DFT results

With PBEsol ΔSCF on r2SCAN+rVV10 geometries, we obtain for a surface N atom (bonded to H and Si, and to Hf of the adsorbate; 0.8 Å below the adsorbate-free surface's top heavy atom) beside the adsorbed product of the step N-H* + Hf(NMe2)4 → N-Hf(NMe2)3* + HNMe2 on amorphous Si3N4 bearing 4.3 NH2 groups and 4.3 NH groups per square nanometer (adsorption density 0.86 nm⁻²) (remark: its lab check passed, but had no case like this; one small patch, and a learned potential made the glass; the surface is metastable, as it has a lower form; the product may have lower forms) a N 1s binding energy (referenced to the vacuum level of the adsorbate-free surface, calibrated to one measured line) of 401.21 eV and a N 1s chemical shift referenced to the substrate's own N 1s line of 0.04 eV. With HSE06 ΔSCF on r2SCAN+rVV10 geometries, we obtain for an N atom (in a molecule with no bond to the surface; bonded to 2 C; accepting an H bond from O) of intact adsorbed pyridine on amorphous SiO2 with 4.1 OH per nm² (coverage 0.69 per nm²) (remark: its lab check passed, but had no case like this; one small patch, and a learned potential made the glass; the surface is metastable, as it has a lower form) a N 1s binding energy (referenced to the vacuum level of the adsorbate-free surface, calibrated to one measured line) of 405.02 eV.